First-principles data

## CsKY$_{2}$Cd$_{2}$N$_{4}$ [#121]
GGA-PBEsol results
volume: 23.1 Å3/atom

## (110)-oriented CsCl-type GdZn surface, 5.1 Å film
GGA-PBE results
mean nearest-neighbor separation: 3.017 angstrom
film thickness measured between the outermost atomic centers: 2.746 angstrom
closest atom–atom distance: 3.017 angstrom

## W$_{2}$SSe$_{3}$ [#156]
HSE results
calculated largest energy gap near the Fermi level: 1.358 eV
calculated E$_{gap}$ (HOMO-LUMO): 1.358 eV

## (11-20)-oriented InAlAsSb surface [#160], 4.4 Å film
PET-OMat-S (machine-learned potential) results
γ$_{surf}$: 0.32 J m⁻²

## SnPtS$_{4}$ [#10], Te at the S position (TeS) (next to 1 Pt and 2 Sn), 1 in 16
PBE+D3(BJ) results
unit-cell parameter a: 5.395 angstrom
b-axis lattice constant: 3.650 angstrom
c-axis lattice parameter: 6.294 angstrom
average nearest-neighbor distance at the 3-coordinate dopant site: 2.800 angstrom
volumetric strain based on volume per atom: 2.828 %

## MnGa [#198]
GGA-PBEsol results
formation energy: -0.02 eV per atom

## Fe$_{2}$PCl [#99], sheet, 4 layers
rev-vdW-DF2 results
remark: doubtful
workfunction: 5.61 eV

## ScGaAl$_{2}$N$_{4}$ [#6], neutral native N interstitial ($\mathrm{N_{i}}$), 32-atom cell
GGA-PBEsol results
cell spin magnetic moment: 1 Bohr magnetons
largest atomic spin magnetic moment: 0.189 Bohr magnetons

## HfSe$_{2}$, sheet
GGA-PBEsol results
ionization energy: 5.46 eV

## (10-10)-oriented MgCdZnTe$_{3}$ surface [#186], 11.6 Å film
PET-OMAD-S (machine-learned potential) results
γ$_{surf}$: 0.25 J m⁻²

## (110)-oriented Ru$_{2}$Cu$_{3}$Al$_{5}$ surface [#12], 11.9 Å film
r²SCAN results
remark: doubtful: it includes the strain energy of another functional's geometry
γ$_{surf}$: 1.89 J m⁻²

## Li$_{4}$PdCdIn$_{2}$ [#160], Zn at the Cd position (ZnCd), 1 in 4
PET-MAD-S 1.6 (machine-learned potential) results
substitution energy: 0.05 eV

## CrSiTe$_{3}$ [#148], I at the Te position (ITe), 1 in 18
rev-vdW-DF2+U results
remark: doubtful
cell spin magnetic moment: 19 Bohr magnetons

## rhombohedral Al4C3 [R-3m], (11-20) surface, 5.0 Å film
GGA-PBE results
ionization energy: 4.52 eV

## (10-10)-oriented MoN surface [#194], 9.9 Å film
r²SCAN results
workfunction: 4.82 eV
observed: MoN (phase not stated): work function = 5.33 eV (capacitor top electrode material)

## Pt2Mo-type VNi2 [Immm], (010) surface, 8.8 Å film
GGA-PBE results
workfunction: 4.00 eV